Calculated properties

Q: What does HSE06 hybrid DFT give for the (100) surface of YHOSe [P2_1/m, no. 11] (d_slab = 5.1 Å)?
A: The VBM depth below vacuum is 5.95 eV.

Q: What does MVS give for SrCdH4F8 [F222, no. 22]?
A: The CBM effective mass is 0.65 m₀.

Task: estimate the HSE06 hybrid DFT result for a neutral Rb vacancy in RbPbAs [P63mc] (24-atom cell).
Answer: calculated largest spacing between adjacent energy levels near the Fermi level 0.654 eV and calculated electronic gap between occupied and empty levels 0.000 eV

Q: What does AM05 give for Sn incorporated on the Ga sublattice (4-fold site) in YRh2Ga2 [Cmme, no. 67] (1 out of 12) (remark: doubtful: it includes the strain energy of another functional's geometry)?
A: The ΔE_sub is 0.42 eV.

Q: What does WC give for Li2Cd2Ti [P4/m, no. 83]?
A: The net magnetization is 0.32 μ_B/atom.

Q: What does MS-PBEl give for Pb incorporated on the Mg sublattice (6-fold site) in SrMg5 [P6/mmm, no. 191] (6.67% Pb-doped)?
A: The density of states within about 0.4 eV of the Fermi energy is 0.489 states/eV per atom.

Task: estimate the r2SCAN meta-GGA result for a sheet of TaGaOCl4.
Answer: VBM depth below vacuum 7.21 eV

Q: What does r²SCAN+rVV10 give for the (100) surface of HfSe [I4_1md, no. 109] (d_slab = 10.6 Å)?
A: The γ_surf is 1.66 J/m^2.

Q: What does AM05 give for ZrTiGe [Ima2, no. 46] (remark: doubtful: it includes the strain energy of another functional's geometry)?
A: The formation energy from the elements is -0.68 eV/atom.

Task: estimate the HSE06 hybrid DFT result for Sc6SiS5 [C2/m, no. 12].
Answer: density of states within about 0.4 eV of the Fermi energy 0.352 states/eV per atom

Q: What does HSE06 hybrid DFT give for the (100) surface of ScGeTe [P4/nmm, no. 129] (d_slab = 9.6 Å) (remark: doubtful)?
A: The density of states within about 0.2 eV of the Fermi energy is 0.421 states/eV per atom.

In the lab, Y2S3 (δ, P21/m) shows a density of 3.87 g/cm³.
Q: What does HSE06 hybrid DFT give for yttrium sesquisulfide [Pnma, no. 62]?
A: The unit-cell edge length a is 10.61 Å, the b-axis lattice constant is 3.863 Å, the unit-cell parameter c is 10.47 Å, the density ρ is 4.242 g/cm3, the average nearest-neighbour interatomic distance is 2.769 Å and the minimum distance between any two atoms is 2.738 Å.